Calculated properties

C(Al) in alpha-aluminium oxide (space group R3̄c) was studied in r²SCAN (remark: the host may rearrange around C_Al(-3)), where its metastable transition level above valence band (-2/-3) equals 5.16 eV.

Within r2SCAN with HSE06 band edges, vanadium replacing Ba in dibarium silicide (space group Pnma) (4c site at fractional coordinates (0.15, 0.25, 0.58), growth optimized for forming this defect) is found to have a formation energy with Fermi level at valence band top (charge +3) of 2.02 eV, a formation energy with Fermi level at valence band top (charge +2) of 2.05 eV, a formation energy with Fermi level at valence band top (charge +1) of 2.14 eV, a formation energy with Fermi level at valence band top (charge 0) of 2.36 eV and a formation energy with Fermi level at valence band top (charge -1) of 2.84 eV.

Within HSE, the V(Ga)–V(As) complex in cubic gallium(III) arsenide is found to have a net spin moment (charge +1) of 1 μB, a net spin moment (charge 0) of 0 μB and a net spin moment (charge -2) of 0 μB.

Within r²SCAN, a neutral Ir vacancy in Ba3SrIr2O9 (space group C2/c) (Ir-rich) is found to have a unrelaxed formation energy of 8.09 eV.

Within r²SCAN, C and O on each other's sites in BaCO3 (space group Pmmn) (charge: 0) is found to have an energy to exchange two nearby atoms of 9.71 eV.

The (110) surface of Ca2MnAlO5 (space group Ima2) (ending in CaO over 2 O) was studied in r²SCAN, where its work function equals 4.61 eV.

The (100) surface plane of cubic double perovskite strontium aluminum tantalate (terminated by AlTaO₄ over Sr₂O₂, from the bulk band edges) was studied in HSE, where its electron affinity equals 1.75 eV.

Clᵢ in hafnon (hafnium orthosilicate) (in the growth limit that most favours this defect) was studied in r2SCAN with HSE06 band edges, where its formation energy with Fermi level in mid gap equals 6.52 eV.